rSCAN predicts that Hf₂Cr₃N₅ (I4/mmm) (remark: not the ground state) has a magnetic moment of 0.85 μ_B/atom. PBEsol predicts that Ca₂RuO₄ (Cmce) (+2% biaxial strain in the (001) plane, other dimensions held) has a magnetic moment of 0.18 μ_B/atom. PW91 gives rocksalt VN (on the lattice of VC) a magnetic moment of 0.00 μ_B/atom. r²SCAN gives Ba₂OsInO₆ (Fm3̄m) (remark: not the ground state) a magnetic moment of 0.30 μ_B/atom.